GaAlP2 [P3m1, no. 156] / WC / hole effective mass (harmonic mean over directions) 0.321 mₑ
pyrargyrite silver thioantimonite, Si on the Sb site (SiSb), substituted fraction x = 1/4 / PBE+D3 (remark: doubtful: it includes the strain energy of another functional's geometry) / substitution energy 0.28 eV
InAl5As6 [P-3m1], P substituting for As (site 2 of 3), 1 in 18 / PBE / cell length a 3.824 Å / lattice parameter c 18.40 Å / mean distance between the dopant and its 6 nearest neighbours 2.586 Å / lattice volume change on a per-atom basis -0.742 %
Mg4Ta2Se9 [P-3c1, no. 165], neutral interstitial O atom (O_i), simulation box of 30 atoms / HSE06@PBE / computed largest eigenvalue gap in the neighborhood of the Fermi level 1.490 eV / computed E_LUMO − E_HOMO 1.490 eV
LiHgP [R3m, no. 160], neutral P vacancy (VP), referenced to the elemental phases, 24 atoms per supercell, biaxial ε_∥ = +3% in (111) / PET-OMat-S+D3(BJ) (machine-learned potential) / formation energy E_f 1.17 eV
Ga2SeS [Pmn21], (110) surface, 10.4 Å film / LDA (remark: doubtful: it includes the strain energy of another functional's geometry) / E_surf 0.64 J m⁻²
WMoO6 [Pm, no. 6] / HSE06@PBE / computed minimum vertical band gap 3.901 eV
AlBN2 [R3m], (11-20) surface, 5.7 Å film / PBEsol (remark: doubtful: the cells may differ in a second way, such as a distortion that only some of them made, so their differences needn't come from the stated change) / E_vac − E_VBM 5.34 eV